First-principles data

Mn5Ga in Cmmm was studied in PBEsol+DMFT, where its largest lasting moment of a d shell in the paramagnet equals 2.768 μB and its largest instantaneous moment of a d shell equals 3.117 μB.
Within PBEsol, FeCoGa in P3m1 is found to have a magnetic moment of 0.79 μB per atom.
Within LDA, fergusonite YNbO4 ([100], [010] shear strain component = +3.38%) is found to have an electron effective mass of 1.22 electron masses.
CeFeSi in P4/nmm ((001) biaxial strain, ε = +1.5%) was studied in PET-OMat-S (machine-learned potential), where its volume equals 18.4 Å³ per atom.